{"compound": "free-standing (110) slab of monoclinic (P21/c) Hf₀.₅Zr₀.₅O₂ with 8 cation layers", "system": "Hf and Zr on alternating planes, each surface covered with 3 HF per 38 Å² cell", "method": "r2SCAN+rVV10", "remark": "not checked against measurements; sensitive to the arrangement of H; the k-mesh can miss a band edge", "EEA from the bulk CB edge on the high-vacuum-level side of the film [eV]": 3.75, "electron affinity measured from the bulk EC to the lower of the two surface vacuum levels [eV]": 3.63}
{"compound": "free-standing (1̄11) slab of monoclinic (P21/c) ZrO₂ with 5 cation layers", "system": "O → NH substitution, 4 per 44 Å² on each side", "method": "r2SCAN+rVV10", "remark": "not checked against measurements; sensitive to the arrangement of H; the k-mesh can miss a band edge", "EA (average of both surfaces) [eV]": 1.00}
{"compound": "t-HfO₂ (001) slab in vacuum (P42/nmc, 6 cation layers)", "system": "Miller indices referred to a 3.6 × 3.6 × 5.2 Å cell, under +3% biaxial strain, clean surfaces", "method": "r2SCAN+rVV10", "remark": "not checked against measurements; it may have no barrier to the lower form; only metastable; the k-mesh can miss a band edge", "electron affinity E_vac − EC (bulk EC, avg. of both faces) [eV]": 3.11}
{"compound": "freestanding anatase-phase (I41/amd) TiO₂ nanosheet with (100) faces and 8 cation layers", "system": "2 O per face swapped for 2 Cl each, both faces, 2×1 cell of area 72 Å²", "method": "one-shot HSE06 on r2SCAN+rVV10 orbitals and geometries", "remark": "not checked against measurements; one-shot gaps come out too wide in this compound; the k-mesh can miss a band edge", "EA (average of both surfaces) [eV]": 5.03, "theoretical band-gap energy (counting any surface states) [eV]": 4.0}